formula & functional & valence band offset (SiGe relative to InAs) [eV] & conduction band offset (SiGe relative to InAs) [eV] \\
\hline
cubic SiGe(110) on cubic InAs(110) & r2SCAN+rVV10 with HSE06 band edges & 0.92 & 1.64 \\